Simulation summary

r2SCAN gives an O atom (bonded to 2 In and 2 Zn; 3.74 Å from the defect) at an O vacancy with one H 2.2 Å away (charge -1; as H on metal; the missing O was bonded to 1 Ga and 2 Zn; the metals nearest to the vacant site are In at 1.6 Å, In at 1.8 Å, Ga at 2.5 Å, Zn at 2.6 Å and Zn at 3.2 Å) in amorphous InGaZnO_x (In/Ga/Zn molar ratio 2/1/3) (remark: such values missed their lab check; a learned potential made the glass; the structure isn't a minimum in HSE06; metals trap two of the electrons, and in HSE06 such forms are almost never as stable as charge +1; includes a lasting rearrangement of the glass) a quadrupole coupling C_Q of ¹⁷O of 3.65 MHz and a field-gradient asymmetry η of 0.18.

LAK on r²SCAN geometries predicts that an O atom (bonded to 1 Ga and 3 Zn; 3.80 Å from the defect) at an O vacancy (charge 0; the missing O was bonded to 1 Ga and 3 Zn; nearest metals Ga at 1.6 Å, Zn at 1.7 Å, Zn at 2.6 Å, Zn at 2.8 Å and Ga at 3.2 Å) in amorphous oxide of Ga and Zn in the atomic ratio 1:5 (remark: such values missed their lab check; a learned potential made the glass) has a quadrupole coupling C_Q of ¹⁷O of -2.75 MHz.

r2SCAN gives an O atom (bonded to 2 Ga and 1 Zn at 1.85 to 1.95 Å) in amorphous oxide of Ga and Zn in the atomic ratio 2:1 (pristine structure from quench run 6) (remark: such values missed their lab check; a learned potential made the glass) a quadrupole coupling C_Q of ¹⁷O of -3.56 MHz and a field-gradient asymmetry η of 0.71.

r2SCAN predicts that an O atom (bonded to 2 In and 1 Ga; 3.24 Å from the defect) at an O vacancy holding one H (charge +1; as H on metal; the missing O was bonded to 1 In and 2 Ga; nearest metals Ga at 1.6 Å, In at 2.2 Å, Ga at 2.8 Å, In at 3.4 Å and Ga at 3.6 Å) in amorphous In-Ga oxide (In:Ga = 1:1) (remark: such values missed their lab check; a learned potential made the glass; includes a lasting rearrangement of the glass) has a quadrupole coupling C_Q of ¹⁷O of 6.37 MHz and a field-gradient asymmetry η of 0.47.

HSE06 on r²SCAN geometries predicts that an O atom (bonded to 2 In, 1 Ga and 1 Zn at 1.99 to 2.35 Å) in amorphous InGaZnO_x (In/Ga/Zn molar ratio 3/1/1) (pristine structure from quench run 7) (remark: such values missed their lab check; a learned potential made the glass) has a quadrupole coupling C_Q of ¹⁷O of 3.26 MHz.

HSE06 on r²SCAN geometries predicts that an O atom (neighbours Zn at 1.95 Å (which has 4 O), Ga at 1.96 Å (3 O), Zn at 1.98 Å (4 O), In at 2.21 Å (5 O); 3.21 Å from the defect) at an O vacancy (charge 0; the missing O was bonded to 1 Ga and 2 Zn; nearest metals Zn at 1.3 Å, Ga at 1.6 Å, Ga at 2.8 Å, Zn at 2.9 Å and Zn at 3.4 Å) in amorphous InGaZnO_x (In/Ga/Zn molar ratio 1/3/6) (remark: such values missed their lab check; a learned potential made the glass; the sign means little, as η is near 1) has a quadrupole coupling C_Q of ¹⁷O of 1.88 MHz and a field-gradient asymmetry η of 0.94.

HSE06 on r²SCAN geometries gives an O atom (bonded to 2 In and 1 Ga; to 3 In and 1 Ga without the defect; 1.56 Å from the defect) at interstitial H (charge -1; as a hydroxyl; nearest metals In at 2.5 Å, In at 2.5 Å, In at 2.5 Å, Ga at 2.9 Å and Ga at 3.1 Å) in amorphous oxide of In and Ga in the atomic ratio 1:2 (remark: such values missed their lab check; a learned potential made the glass; metals trap two of the electrons, and in HSE06 such forms are almost never as stable as charge +1; includes a lasting rearrangement of the glass) a quadrupole coupling C_Q of ¹⁷O of 4.10 MHz.

HSE06 on r²SCAN geometries gives an O atom (bonded to 3 In and 1 Zn at 2.10 to 2.20 Å) in amorphous oxide of In and Zn in the atomic ratio 5:1 (pristine structure from quench run 6) (remark: such values missed their lab check; a learned potential made the glass; the sign means little, as η is near 1) a quadrupole coupling C_Q of ¹⁷O of 1.30 MHz.

r2SCAN gives an O atom (bonded to 2 Ga and 1 Zn at 1.83 to 2.01 Å) in amorphous oxide of Ga and Zn in the atomic ratio 1:1 (pristine structure from quench run 8) (remark: such values missed their lab check; a learned potential made the glass) a quadrupole coupling C_Q of ¹⁷O of 5.14 MHz and a field-gradient asymmetry η of 0.57.

r2SCAN predicts that an O atom (of a hydroxyl; neighbours Ga at 1.93 Å (which has 5 O), Ga at 2.11 Å (4 O); H at 0.968 Å; 0.97 Å from the defect) at interstitial H (charge -1; as a hydroxyl; nearest metals Ga at 2.4 Å, Ga at 2.6 Å, Zn at 2.7 Å, Ga at 3.0 Å and Ga at 3.2 Å) in amorphous Ga-Zn oxide (Ga:Zn = 5:1) (remark: such values missed their lab check; a learned potential made the glass; metals trap two of the electrons; includes a lasting rearrangement of the glass) has a quadrupole coupling C_Q of ¹⁷O of 7.69 MHz and a field-gradient asymmetry η of 0.74.

r2SCAN gives an O atom (bonded to 1 In and 3 Zn; 3.14 Å from the defect) at an O vacancy holding one H (charge -1; as H on metal; the missing O was bonded to 3 Zn; nearest metals Zn at 1.7 Å, Zn at 1.7 Å, Zn at 2.8 Å, Zn at 3.1 Å and In at 3.1 Å) in amorphous oxide of In and Zn in the atomic ratio 1:2 (remark: such values missed their lab check; a learned potential made the glass; it may ionize in a larger cell; metals trap two of the electrons, and in HSE06 such forms are almost never as stable as charge +1; includes a lasting rearrangement of the glass) a quadrupole coupling C_Q of ¹⁷O of 1.78 MHz and a field-gradient asymmetry η of 0.15.

HSE06 on r²SCAN geometries predicts that an O atom (bonded to 1 Ga and 2 Zn; 2.67 Å from the defect) at an O vacancy (charge +2; the missing O was bonded to 4 Zn; nearest metals Zn at 2.3 Å, Zn at 2.4 Å, Zn at 2.4 Å, Zn at 3.3 Å and Zn at 3.4 Å) in amorphous InGaZnO4 (remark: such values missed their lab check; a learned potential made the glass) has a quadrupole coupling C_Q of ¹⁷O of 5.54 MHz.

LAK on r²SCAN geometries predicts that an O atom (bonded to 4 In; 2.82 Å from the defect) at an O vacancy holding one H (charge +1; as H on metal; the missing O was bonded to 2 In and 1 Ga; nearest metals Ga at 1.7 Å, In at 2.4 Å, In at 2.6 Å, In at 3.3 Å and In at 3.6 Å) in amorphous In-Ga-Zn oxide (In:Ga:Zn = 4:1:1) (remark: such values missed their lab check; a learned potential made the glass) has a quadrupole coupling C_Q of ¹⁷O of -2.04 MHz.

HSE06 on r²SCAN geometries predicts that an O atom (bonded to 3 In; 2.35 Å from the defect) at interstitial H (charge +1; as a hydroxyl; nearest metals In at 2.7 Å, In at 2.7 Å, In at 2.7 Å, In at 3.2 Å and In at 3.8 Å) in amorphous form of In2O3 (remark: such values missed their lab check; a learned potential made the glass; the structure isn't a minimum in HSE06) has a quadrupole coupling C_Q of ¹⁷O of 5.65 MHz.

HSE06 on r²SCAN geometries gives an O atom (bonded to 2 In and 2 Zn at 1.92 to 2.27 Å) (the higher in coupling of 2 such) in amorphous oxide of In and Zn in the atomic ratio 1:1 (pristine structure from quench run 7) (remark: such values missed their lab check; a learned potential made the glass) a quadrupole coupling C_Q of ¹⁷O of 2.16 MHz.

r2SCAN predicts that an O atom (bonded to 3 In; to 4 In without the defect; 2.36 Å from the defect) at an O vacancy (charge +2; the missing O was bonded to 2 In, 1 Ga and 1 Zn; nearest metals In at 2.1 Å, Zn at 2.3 Å, Ga at 2.5 Å, In at 2.7 Å and In at 3.4 Å) in amorphous InGaZnO_x (In/Ga/Zn molar ratio 4/2/3) (remark: such values missed their lab check; a learned potential made the glass) has a quadrupole coupling C_Q of ¹⁷O of 4.28 MHz and a field-gradient asymmetry η of 0.25.